Calculated properties

[rev-vdW-DF2] amorphous SiO2 with a surface OH density of 4.1 nm⁻², band of the Hf-O stretch of O bonded to C and Hf (mixed with the O-C stretch of CH3 bonded to O; one mode per cell) at the reacting site after the step O-H* + O-Hf(OMe)3* → (O)2Hf(OMe)2* + MeOH (earlier: Hf(OMe)4 monomer binds at O-H and loses OMe as MeOH), 1.5 nm² surface cell (remark: such values missed their lab check in r2SCAN+rVV10; one small patch, and a learned potential made the glass; the product may have lower forms): wave number (harmonic) = 522 cm-1
[PBE0-D3(BJ)/SMD//B3LYP-D4] HF2⁻-mediated W–O bond scission in the WO3 model cluster WO2(OH)-OWO2OH in water, microsolvated by 3 extra waters, 1 mol/L etchant, metal binds the entering ligand first (remark: this method missed its lab check; includes the metal's uptake of water; the metal may hold too few waters; forms with a further bridge, which can be much lower, were left out): G_rel of the reactant complex (RC) at 25 °C, with the infinitely separated reactants set to zero = -42.1 kJ mol⁻¹, G_rel of the 1st intermediate (intact bond, new metal-bound group other than H2O, T = 25 °C, referenced to separated reactants) = -58.7 kJ mol⁻¹, ΔG(TS2, W–F formation + H transfer) vs. separated reactants at 25 °C = -36.8 kJ mol⁻¹, Gibbs energy of the 2nd intermediate with respect to the infinitely separated reactants at 25 °C (bond retained, new group other than water coordinated to the metal) = -83.4 kJ mol⁻¹, ΔG(separated reactants → W-O cleavage TS3) at 25 °C = -33.7 kJ mol⁻¹